Simulation summary

rMS-RPBEl gives Ag1 Co1 Ti4 (#123) a net magnetic moment μ of 0.09 μB/atom.
HSE03 gives Ag1 Mg1 Sn2 Sr1 (#119) a bulk elastic modulus of 47 GPa.